Calculated properties

Compound & Space group & Theory & Calculated bandgap energy [eV] \\
\hline
MgZnNF & Pmc21 & r²SCAN & 2.2 \\